Computed values

Formula, Space group, System, Functional, Remark, Result
KNa₃OBr₂, Immm, -, rSCAN, doubtful, directionally averaged hole effective mass (harmonic mean) 1.597 m0
Sr2CdGe2OS6, P-421m, -, LDA, doubtful, directionally averaged hole effective mass (harmonic mean) 1.305 m0
CsKSiH₆, F4̄3m, -, MS-B86bl, -, directionally averaged hole effective mass (harmonic mean) 1.839 m0
Li₆Be₃Si₂Ge, Imm2, -, PBEsol, doubtful: the gap is so narrow that the bands may be inverted, directionally averaged hole effective mass (harmonic mean) 0.112 m0
MgHgTe2, P3m1, -, PBEsol, -, directionally averaged hole effective mass (harmonic mean) 0.131 m0; Voigt–Reuss–Hill shear modulus 12.09 GPa; Young's modulus (Voigt–Reuss–Hill average) 32.86 GPa; elastic stiffness c11 57.39 GPa; elastic stiffness c12 33.55 GPa
LaBiPbSnO₆, R3, -, HSE06, -, directionally averaged hole effective mass (harmonic mean) 2.982 m0
Sb₂Ga₂O₄SeS, I4mm, -, GAM, -, directionally averaged hole effective mass (harmonic mean) 0.910 m0; maximum zone-centre vibrational frequency of the computational cell 546.5 1/cm
ZrOTe, P4/nmm, "two-dimensional (2D) nanosheet, 1-layer", PBEsol, -, directionally averaged hole effective mass (harmonic mean) 0.301 m0
Na₄Al₃GaP₄H₄, Cm, -, PBEsol, -, directionally averaged hole effective mass (harmonic mean) 0.738 m0; NaAlPH–NaGaPH mixing energy (P63mc endmembers as reference) 0.915 meV per atom
CdSiSb₂, I4̄2d, -, PBEsol, doubtful: the gap is so narrow that the bands may be inverted, directionally averaged hole effective mass (harmonic mean) 0.045 m0
BeZn₃S₂Se₂, R3m, -, SG4, -, directionally averaged hole effective mass (harmonic mean) 0.362 m0
Cs2LaBiSe4, P2/m, -, PBEsol, -, directionally averaged hole effective mass (harmonic mean) 0.507 m0; Voigt–Reuss–Hill shear modulus 18.60 GPa; Young's modulus (Voigt–Reuss–Hill average) 47.36 GPa; ν_VRH 0.273; polycrystalline P-wave velocity 3.243 km/s; vt (polycrystal) 1.811 km/s
KSnFBr₂, P2₁/m, "two-dimensional (2D) nanosheet, 1-layer", rVV10, -, directionally averaged hole effective mass (harmonic mean) 1.115 m0
LaH₂Cl, R3̄m, "two-dimensional (2D) nanosheet, 3-layer stack", r2SCAN+D3(BJ), -, directionally averaged hole effective mass (harmonic mean) 0.346 m0
Ge2SnF8, C2/m, -, LDA, -, directionally averaged hole effective mass (harmonic mean) 1.907 m0
SnGeS₂Se₂, Cm, -, r2SCAN+SOC, "doubtful: differences from other cells or methods may come from unequal k-meshes, smearings or other settings", directionally averaged hole effective mass (harmonic mean) 0.542 m0